Computed values

AlB2-type chromium diboride (P6/mmm), +2% equibiaxial strain in (0001)
functional: WC
total magnetic moment per atom: 0.22 μB per atom

Mn₂Co₂₁B₆ (Fm3̄m), +0.75% equibiaxial strain in (001)
functional: r2SCAN
total magnetic moment per atom: 1.25 μB per atom